Computed values

Crystal & Symmetry & Case & Functional & Remark & Result \\
\hline
ordered W$_{0.5}$Mo$_{0.5}$SSe & P3m1 & -1% uniaxial strain along [11-20] & GFN1-xTB (tight binding) & - & E$_{strain}$ 0.934 meV/atom; σ$_{uniaxial}$ (tensile > 0) -1.656 GPa \\
HfS$_{3}$SeSn & - & two-dimensional (2D) nanosheet, -1% uniaxial strain along a shortest lattice vector & DFT (PBEsol) & - & E$_{strain}$ 0.950 meV/atom; σ$_{2D}$ (uniaxial, tensile positive) -0.751 N/m \\
BrFRb$_{2}$ & P4/mbm & +1% uniaxial strain along [100], other dimensions held & DFT (r2SCAN) & - & E$_{strain}$ 0.275 meV/atom; σ$_{uniaxial}$ (tensile > 0) 0.287 GPa \\
BiSbSe3 & - & sheet, -2% uniaxial strain along a shortest lattice vector & DFT (PBEsol) & - & E$_{strain}$ 2.525 meV/atom; σ$_{2D}$ (uniaxial, tensile positive) -1.356 N/m \\
24R-zinc sulfide & - & +3% biaxial strain in the (11-20) plane & PET-OMat-S (machine-learned potential) & - & E$_{strain}$ 14.57 meV/atom; average in-plane stress (tensile positive) 3.768 GPa \\
B$_{2}$CoPt & I$\bar{4}$m2 & +1.5% biaxial strain in the (001) plane, other dimensions held & CHGNet 0.3.0 (machine-learned potential) & - & E$_{strain}$ 7.237 meV/atom; average in-plane stress (tensile positive) 7.889 GPa \\
CdCu$_{2}$O$_{4}$Sn & P312 & +2% biaxial strain in the (10-10) plane & DFT (PBEsol) & doubtful & E$_{strain}$ 7.956 meV/atom \\
ScGaO3 & P63/mmc & -2.4% biaxial strain in the (11-20) plane & DFT (PBEsol) & - & E$_{strain}$ 11.31 meV/atom; average in-plane stress (tensile positive) -6.787 GPa \\
calcite calcium carbonate & R$\bar{3}$c & +1.5% shear strain between [1-100] and [0001] & DFT (r2SCAN) & - & E$_{strain}$ 0.320 meV/atom; shear stress 0.539 GPa \\
MoSSe & - & two-dimensional (2D) nanosheet, +0.75% uniaxial strain in its plane, at right angles to a shortest lattice vector & DFT (PBEsol) & - & E$_{strain}$ 0.546 meV/atom; σ$_{2D}$ (uniaxial, tensile positive) 0.905 N/m \\
BaCo$_{2}$LaO$_{6}$ & P4/mmm & +2% biaxial strain in the (001) plane, other dimensions held & MACE-MPA-0 (machine-learned potential) & - & E$_{strain}$ 7.847 meV/atom; average in-plane stress (tensile positive) 4.962 GPa \\
CuO$_{4}$V & Imma & +2% uniaxial strain along [001] & DFT (r2SCAN) & - & E$_{strain}$ 0.465 meV/atom; σ$_{uniaxial}$ (tensile > 0) 1.134 GPa \\
Ni$_{3}$Ta & Pmmn & -3.6% uniaxial strain along [001], other dimensions held & PET-OMat-S (machine-learned potential) & - & E$_{strain}$ 18.82 meV/atom; σ$_{uniaxial}$ (tensile > 0) -14.29 GPa \\
O$_{6}$RbW$_{2}$ & Fm$\bar{3}$m & +3% biaxial strain in the (001) plane, other dimensions held & SevenNet-l3i5 (machine-learned potential) & - & E$_{strain}$ 36.15 meV/atom; average in-plane stress (tensile positive) 12.80 GPa \\
gray arsenic & R$\bar{3}$m & +2.4% uniaxial strain along [1-100] & PBE+D4 & - & E$_{strain}$ 4.286 meV/atom; σ$_{uniaxial}$ (tensile > 0) 2.596 GPa \\
HgMg$_{2}$SeTe$_{2}$ & I$\bar{4}$m2 & +2.4% biaxial strain in the (001) plane & PET-MAD-S 1.6 (machine-learned potential) & - & E$_{strain}$ 3.950 meV/atom; average in-plane stress (tensile positive) 0.858 GPa \\
InGa2AlO6 & R3 & +3% uniaxial strain along [0001], other dimensions held & MACE-MPA-0 (machine-learned potential) & - & E$_{strain}$ 8.070 meV/atom; σ$_{uniaxial}$ (tensile > 0) 8.271 GPa \\
CSi$_{6}$Sn & P$\bar{4}$2m & +2.25% uniaxial strain along [001] & GFN1-xTB (tight binding) & - & E$_{strain}$ 2.422 meV/atom; σ$_{uniaxial}$ (tensile > 0) 1.766 GPa \\
ordered Sn$_{0.4}$Si$_{0.6}$ & Cm & +2% biaxial strain in the (001) plane, other dimensions held & SevenNet-0 (machine-learned potential) & - & E$_{strain}$ 7.708 meV/atom; average in-plane stress (tensile positive) 2.286 GPa \\
AlHgInTe$_{4}$ & I$\bar{4}$ & +1.2% uniaxial strain along [110] & MACE-MPA-0 (machine-learned potential) & - & E$_{strain}$ 0.555 meV/atom; σ$_{uniaxial}$ (tensile > 0) 0.412 GPa \\
ordered In$_{0.75}$Ga$_{0.25}$N & Pm & +2% uniaxial strain along [010] & DFT (r2SCAN) & - & E$_{strain}$ 3.112 meV/atom; σ$_{uniaxial}$ (tensile > 0) 3.429 GPa \\
GaIn$_{2}$Te$_{4}$Tl & I222 & -2.4% biaxial strain in the (100) plane & PET-OMat-S (machine-learned potential) & - & E$_{strain}$ 4.242 meV/atom; average in-plane stress (tensile positive) -0.910 GPa \\
CuZr & Pm$\bar{3}$m & +0.8% uniaxial strain along [110] & EAM (force field) & - & E$_{strain}$ 0.540 meV/atom; σ$_{uniaxial}$ (tensile > 0) 1.279 GPa \\
Ta3Ga2 & P4/mbm & -1% biaxial strain in the (110) plane & PET-OMat-S (machine-learned potential) & - & E$_{strain}$ 3.642 meV/atom; average in-plane stress (tensile positive) -3.541 GPa \\